Calculations on Ca2NiPdZn [Imm2, #44] with DFT-r2SCAN yield an incompressibility of 67 GPa.
With DFT-HSE06, we obtain for Gd2Hf2O7 [Fd-3m] a calculated minimum direct band gap of 5.04 eV and a bandgap calculated with spin–orbit coupling (SOC) of 4.96 eV.
With r2SCAN+U, we obtain for AgNiPdO4 [Imma, #74] a spontaneous magnetization of 0.14 T and a spin polarisation P(E_F) of 100 %.
With DFT-r2SCAN, we obtain for Lu3NiRh2 [P4/mmm] an Im ε_inter at ħω = 3 eV of 7.4 and an Im ε_inter at ħω = 5 eV of 9.9.
With DFT-r2SCAN, we obtain for TiOsP [P-62m, #189] an ε_1 at 633 nm of 8.9 and an ε_2 at 633 nm of 24.
With DFT-r2SCAN, we obtain for Ca2Pd2Sn3 [C2/m, #12] (remark: metallic, and in good metals electrons carry most of the heat) a ratio of bulk to shear moduli (K/G) of 2.33, a longitudinal acoustic velocity of 4.05 km s⁻¹, a transverse elastic wave velocity v_t of 2.12 km s⁻¹, a mean sound velocity v_m of 2.37 km s⁻¹, a T_Debye of 247 K and a κ_ph,min of 0.57 W m⁻¹ K⁻¹.
Calculations on La2Pd3Si3 [Pmmn] with DFT-r2SCAN yield a number of 3p electrons per silicon atom in filled states of 2.9 and an occupied Si 3p band center relative to the Fermi level of -2.99 eV.
Calculations on Sc3Pd2In [P4/mmm, #123] with DFT-r2SCAN yield an Im ε_inter at ħω = 3 eV of 7.6 and an Im ε_inter at ħω = 5 eV of 13.
With DFT-r2SCAN, we obtain for Ca2Pt2Zn3 [C2/m] an unscreened Drude plasma energy of 4.77 eV, a smallest principal Drude plasma energy ħω_p of 3.82 eV, a lowest-energy plasmon of 11.77 eV, a plasmonic FOM (−Re ε/Im ε) at 633 nm of 1.1, a solar absorptance of an opaque sample of 34 % and a daylight transmittance of a 10 nm film of 44 %.
Calculations on K6Fe2O5 [Cm, #8] with DFT-HSE06 yield a calculated band gap of 2.76 eV.
Calculations on PbCdNiO4 [Imma, #74] with r2SCAN+U yield an average spin moment per Ni atom including induced moments of 2 μ_B.
With r2SCAN+rVV10, we obtain for C6H6CdN4O4 [P-1, #2] a C45 of -0.6 GPa, a C46 of 0.4 GPa and a C56 of 0.0 GPa.
Calculations on La4Ti3O12 [P-1, #2] with r2SCAN shifted to the HSE06 gap yield a long-wavelength refractive index of 2.06, an ε_inf of 4.23, an optical constant n at 589 nm of 2.10, a birefringence Δn at long wavelengths of 0.064, a birefringence (λ = 589 nm) of 0.072 and an Abbe value of 32.
With DFT-r2SCAN, we obtain for CaNiCuSi [R3m, #160] an electric field gradient V_zz at Si of 4.96 ×10²¹ V/m² and a Si-site field-gradient asymmetry parameter of 0.00.
Calculations on ScZr2GaC [P4/mmm] with DFT-r2SCAN yield an electric field gradient V_zz at Sc of -10.8 ×10²¹ V/m², a Sc-site field-gradient asymmetry parameter of 0.00, an absolute value of eQV_zz/h at the scandium nucleus of 57.6 MHz, a highest Sc NQR frequency of 12.3 MHz, an electric field gradient V_zz at Zr of -26.5 ×10²¹ V/m² and a Zr-site field-gradient asymmetry parameter of 0.18.
Calculations on C4H4CuN3O3 [Pnma, #62] with r2SCAN+rVV10 yield an avg. Bader vol. (Cu) of 13.5 Å3, an avg. Bader vol. (C) of 9.6 Å3, an avg. Bader vol. (O) of 14.9 Å3, an avg. Bader vol. (N) of 10.2 Å3 and an avg. Bader vol. (H) of 5.3 Å3.
With DFT-r2SCAN, we obtain for La2MgZn4Ga3 [P-4m2, #115] an electric field gradient V_zz at La of 7.54 ×10²¹ V/m², a La-site field-gradient asymmetry parameter of 0.67, an absolute value of eQV_zz/h at the lanthanum nucleus of 37.6 MHz, a highest La NQR frequency of 7.66 MHz, an electric field gradient V_zz at Mg of -1.17 ×10²¹ V/m² and a Mg-site field-gradient asymmetry parameter of 0.00.
Calculations on LaPt2CuGa2 [Cmmm, #65] with DFT-r2SCAN yield an Im ε_inter at ħω = 0.5 eV of 80, an Im ε_inter at ħω = 0.75 eV of 45, an Im ε_inter at ħω = 1 eV of 31, an Im ε_inter at ħω = 1.25 eV of 18, an Im ε_inter at ħω = 1.5 eV of 14 and an Im ε_inter at ħω = 2 eV of 11.
Calculations on Sc6Ru2Al [Immm, #71] with DFT-r2SCAN yield a mean imaginary dielectric constant ε₂ due to interband transitions at wavelengths of 800 to 2500 nm of 43.
With DFT-r2SCAN, we obtain for Sc4BCl6 [Pbam] a Sc-3d N(E_F) per eV per Sc atom of 0.92, a B-2p N(E_F) per eV per B atom of 0.043 and a Cl-3p N(E_F) per eV per Cl atom of 0.033.
Calculations on Rb2Pt3CmS6 [Fmmm, #69] with r2SCAN+rVV10 yield a V/N of 24.7 Å³ per atom.
With r2SCAN+rVV10 shifted to the HSE06 gap, we obtain for C13H15ClO7 [P1] a long-wavelength refractive index of 1.79, an ε_inf of 3.22, an optical constant n at 589 nm of 1.88, a birefringence Δn at long wavelengths of 0.441, a birefringence (λ = 589 nm) of 0.570 and an Abbe value of 10.
Calculations on Nb4VGa3 [I4/mcm] with DFT-r2SCAN yield a d_NN(Ga–Ga) of 2.50 Å, a d_NN(V–V) of 2.50 Å, a shortest V–Ga bond length of 2.60 Å and a shortest Nb–Ga bond length of 2.71 Å.
With DFT-r2SCAN, we obtain for LiPd3Ga [Cmcm] a resistivity–mean free path product along the worst axis of 14.1 ×10⁻¹⁶ Ω m².